Ga3AlAs3Sb [R3m] by HISS+SOC → calculated maximum bandgap in the neighbourhood of the Fermi energy 0.463 eV, calculated E_gap (HOMO-LUMO) 0.463 eV
W2Ir3Co3 [P-6m2], point defect Ir(Co)^0, calculated in a cell of 24 atoms by BEEF-vdW → DOS within ~0.4 eV of E_F 0.689 states/eV per atom, electron spin polarization in an energy window around E_F 2.54 %, maximum atom-resolved spin moment 0.704 μB
ZrTaC2 [R-3m] by hybrid DFT (HSE06) → DOS within ~0.4 eV of E_F 0.203 states/eV per atom
Cd2HgS2Te [I-4m2] by MS1 → calculated maximum bandgap in the neighbourhood of the Fermi energy 0.435 eV, calculated E_gap (HOMO-LUMO) 0.435 eV